Crystal	Symmetry	Case	Method	Remark	Result
interstitial F in amorphous In-Zn oxide (In:Zn = 1:5)	-	at a site where it rests at charge -1 as a fluoride ion, with F bonded to Zn at 1.95 Å, Zn at 2.04 Å, Zn at 2.10 Å, Fermi level at the conduction band minimum, against ½F2	hybrid DFT (HSE06)	a learned potential made the glass; not checked against measurements; one site in one model	formation energy (charge -1) -2.59 eV
NHN(ads) → N2(ads) + H(ads) on the Mo(110) surface	-	-	optB88-vdW//rev-vdW-DF2	the same calculation in rev-vdW-DF2 missed its lab check	activation barrier from the adsorbed reactant 1.22 eV
cubic Y2O3	-	complex formed by substitutional Al on the Y site and an Y monovacancy (AlY–VY), in the lowest form on its migration path	hybrid DFT (HSE06)	a rival form or path lies close; not checked against measurements	relaxation volume (charge -3, Fermi level at the valence band top) 5.3 Å³; relaxation volume (charge -3, Fermi level at the conduction band bottom) -8.6 Å³
CH3C(N)NC(CH2)CHO adsorbed on Cu(111)	-	-	rev-vdW-DF2	this method missed its lab check	formation energy (against CH4(g), H2O(g), NH3(g) and H2(g)) 7.53 eV
non-crystalline In–Ga–Zn oxide with [In]:[Ga]:[Zn] = 2:2:1	-	O atom (of a hydroxyl; neighbours Ga at 1.94 Å (which has 4 O), In at 2.23 Å (6 O), In at 2.36 Å (6 O); H at 0.984 Å; 0.98 Å from the defect) at interstitial H (charge -1; as a hydroxyl; nearest metals Ga at 2.6 Å, In at 2.6 Å, Ga at 2.6 Å, In at 2.7 Å and Ga at 3.1 Å)	HSE06 on r2SCAN geometries	such values missed their lab check; a learned potential made the glass; it may ionize in a larger cell; metals trap two of the electrons, and in HSE06 such forms are almost never as stable as charge +1	quadrupole coupling C_Q of ¹⁷O -5.22 MHz; field-gradient asymmetry η 0.38
hydroxylated monoclinic HfO2(-111) slab carrying 2.3 bridging and 2.3 terminal OH groups per square nanometer	-	band of the O-H stretch of weakly hydrogen-bonded OH bonded to Hf (one mode per cell) at the reacting site after the step Mo(CO)6 → Mo(CO)5* + CO, 1.3 nm² cell	rev-vdW-DF2	such values missed their lab check in r2SCAN+rVV10; the product may have lower forms	harmonic wavenumber 3669 cm-1
tetragonal ScCu2Si2	I4/mmm, #139	-	DFT (r2SCAN)	not checked against measurements	share of the projected density of states at the Fermi level (Sc s orbitals) 1 %; share of the projected density of states at the Fermi level (Sc p orbitals) 1 %; share of the projected density of states at the Fermi level (Sc d orbitals) 44 %; share of the projected density of states at the Fermi level (Si s orbitals) 1 %; share of the projected density of states at the Fermi level (Si p orbitals) 31 %; share of the projected density of states at the Fermi level (Si d orbitals) 1 %
shorted Mo(110)/t-Hf0.5Zr0.5O2(100) (P42/nmc)/Mo(110) capacitor	-	8 cation planes thick, ordered alloy, clamped to the polar phase's lattice, pseudocubic indices, fourfold axis in the plane along the polar phase's long axis, bcc Mo strained to fit the film, abrupt single-domain model	TASK on r2SCAN+rVV10 geometries	the same calculation in HSE06 missed its lab check	electron barrier (mean of both interfaces) 1.40 eV; hole barrier (mean of both interfaces) 4.12 eV